Calculated properties

Formula, Case, Theory, Remark, Result
otherwise bromine-terminated Si(001) 2x1 surface, "reaction PH3(g) → PH2* + H* (dissociative adsorption) at the two atoms of one dimer (bare Si and bare Si), 2.36 nm² simulation cell", transition-state theory on HSE06-D3(BJ)//r2SCAN+rVV10 with a ωB97M-V cluster correction, r2SCAN+rVV10 missed its lab check on barriers, "log₁₀ of the rate of crossing the barrier from the gas, per free site, in s⁻¹, at p = 1 Torr and T = 600 °C 4.7; log₁₀ of the rate of crossing the barrier from the gas, per free site, in s⁻¹, at p = 1 Torr and T = 800 °C 4.3; log₁₀ of the rate of crossing the barrier from the gas, per free site, in s⁻¹, at p = 1 Torr and T = 1000 °C 4.0; log10 k_ads→TS (k in s⁻¹) at 400 °C 5.9; log10 k_ads→TS (k in s⁻¹) at 600 °C 7.4; log10 k_ads→TS (k in s⁻¹) at 800 °C 8.4"
"Si0.5Ge0.5(100) surface with OH on the Si atom and H on the Ge atom of every dimer, on alternating sides of the dimer row", "etch step (*Ge)(*GeH)(*Si)Si(OH) + HCl(g) → (*Ge)(*GeH)(*Si)SiCl + H2O(g) (HCl replacing OH), Si site, nearest neighbors before the step: O 1.66 Å, Si 2.36 Å, Ge 2.40 Å, Ge 2.47 Å, bond broken: 1.66 Å, cell area: 1.22 nm²", transition-state theory on HSE06-D3(BJ)//r2SCAN+rVV10, r2SCAN+rVV10 missed its lab check on barriers; one random arrangement of the alloy, "base-10 logarithm of the reaction rate in s⁻¹ per unoccupied site, starting from the gaseous reactant at 1 Torr and 25 °C -5.6; base-10 logarithm of the reaction rate in s⁻¹ per unoccupied site, starting from the gaseous reactant at 1 Torr and 250 °C -2.3; base-10 logarithm of the reaction rate in s⁻¹ per unoccupied site, starting from the gaseous reactant at 1 Torr and 600 °C -0.5; log10 of the elementary-step rate constant in s⁻¹ from the adsorbed state at T = 25 °C -3.0; log10 of the elementary-step rate constant in s⁻¹ from the adsorbed state at T = 250 °C 3.5; log10 of the elementary-step rate constant in s⁻¹ from the adsorbed state at T = 600 °C 6.9"
otherwise H-covered Si0.75Ge0.25(001)-2×1, "reaction SiH2Cl2(g) → SiH2Cl* + Cl* (dissociative adsorption) at the two atoms of one dimer (bare Si and bare Si), 2.41 nm² cell", transition-state theory on rev-vdW-DF2//r2SCAN+rVV10, r2SCAN+rVV10 missed its lab check on barriers; one random arrangement of the alloy, "log₁₀ of the rate of crossing the barrier from the gas, per free site, in s⁻¹, at p = 1 Torr and T = 400 °C 2.8; log₁₀ of the rate of crossing the barrier from the gas, per free site, in s⁻¹, at p = 1 Torr and T = 600 °C 2.5; log₁₀ of the rate of crossing the barrier from the gas, per free site, in s⁻¹, at p = 1 Torr and T = 800 °C 2.4; log₁₀ of the rate of crossing the barrier from the gas, per free site, in s⁻¹, at p = 1 Torr and T = 1000 °C 2.3; log10 k_ads→TS (k in s⁻¹) at 400 °C 11.1; log10 k_ads→TS (k in s⁻¹) at 600 °C 11.3"
β-Si3N4(0001) surface with 6.0 NH2/nm² and 6.0 NH/nm², "reaction N-H* + Si2Cl6 → N-SiCl3* + SiHCl3 (first ligand exchange; SiCl3 = trichlorosilyl), 1.50 nm² simulation cell", transition-state theory on ωB97M-V//r2SCAN+rVV10, r2SCAN+rVV10 missed its lab check on barriers; a higher saddle may lie on the way, "log₁₀ of the rate of crossing the barrier from the gas, per free site, in s⁻¹, at p = 1 Torr and T = 100 °C -3.6; log₁₀ of the rate of crossing the barrier from the gas, per free site, in s⁻¹, at p = 1 Torr and T = 200 °C -2.9; log₁₀ of the rate of crossing the barrier from the gas, per free site, in s⁻¹, at p = 1 Torr and T = 300 °C -2.4; log₁₀ of the rate of crossing the barrier from the gas, per free site, in s⁻¹, at p = 1 Torr and T = 400 °C -2.0"